Task: estimate the r2SCAN+rVV10//rev-vdW-DF2 result for the reaction CHCHC* → CHC* + CH* on Mo(321) (remark: the same calculation in rev-vdW-DF2 missed its lab check).
Answer: energy barrier for the surface reaction from the adsorbed initial state 0.95 eV

Q: What does r2SCAN+rVV10//rev-vdW-DF2 give for the reaction Mo(C6H6)2* → Mo(C6H6)* + C6H6* on Si-terminated Mo3Si(110) (remark: the same calculation in rev-vdW-DF2 missed its lab check; the path may rise further; only an estimate, as no saddle converged)?
A: The energy barrier for the surface reaction from the adsorbed initial state is 2.35 eV and the transition-state level on the energy profile, with the gas-phase reactant as zero is 1.24 eV.